With LDA, we obtain for monoclinic ZnCd$_3$SSe$_2$Te (Cm, monoclinic) (remark: doubtful: it includes the strain energy of another functional's geometry) a ΔE$_f$ of -0.5 eV atom⁻¹. With vdW-DF-cx, we obtain for LiNbO2 (R3m) a ΔE$_f$ of -2.6 eV atom⁻¹. With MACE-MPA-0 (machine-learned potential), we obtain for cubic Hf$_4$Ir$_4$BiSb$_3$ (P-43m, cubic) a ΔE$_f$ of -0.8 eV atom⁻¹. With vdW-DF3-opt1, we obtain for tetragonal Ti$_4$PdAg$_3$ (P4/mmm, tetragonal) a ΔE$_f$ of -0.1 eV atom⁻¹. Calculations on cubic SrCaAuSb (F-43m, cubic) with r²SCAN yield a ΔE$_f$ of -1.0 eV atom⁻¹. Calculations on the In-Al-Bi compound In₃AlBi₄ (No. 215) with LDA (remark: doubtful: it includes the strain energy of another functional's geometry) yield a ΔE$_f$ of 0.0 eV atom⁻¹. With AM05, we obtain for orthorhombic Zn$_2$TaN$_3$ (Cmc2$_1$, orthorhombic) a ΔE$_f$ of -0.7 eV atom⁻¹. Calculations on CsRb4I4Cl (Immm) with r2SCAN+D3(BJ)-ATM yield a ΔE$_f$ of -2.0 eV atom⁻¹. Calculations on tetragonal Cd$_3$Se$_2$Te (I-4m2, tetragonal) with SCAN yield a ΔE$_f$ of -0.6 eV atom⁻¹. Calculations on tetragonal Cd$_4$Bi$_2$O (I4/mmm, tetragonal) with LDA yield a ΔE$_f$ of -0.2 eV atom⁻¹. Calculations on tetragonal AgAl$_3$As$_2$Te$_2$ (P-4m2, tetragonal) with r²SCAN yield a ΔE$_f$ of -0.5 eV atom⁻¹. Calculations on orthorhombic NbRuNiCu (Pmmm, orthorhombic) with GGA-PBEsol yield a ΔE$_f$ of -0.2 eV atom⁻¹. With r²SCAN, we obtain for orthorhombic CoNi$_2$CuAl$_4$ (Pmmm, orthorhombic) a ΔE$_f$ of -0.5 eV atom⁻¹. With r2SCAN+SOC, we obtain for Nb3HfCN3 (P4mm) a ΔE$_f$ of -1.2 eV atom⁻¹. With revTPSS, we obtain for tetragonal Mg$_2$Zr$_2$Hg (I4/mmm, tetragonal) a ΔE$_f$ of -0.1 eV atom⁻¹. With HSE, we obtain for orthorhombic Ti$_3$Pb (Cmcm, orthorhombic) a ΔE$_f$ of -0.1 eV atom⁻¹.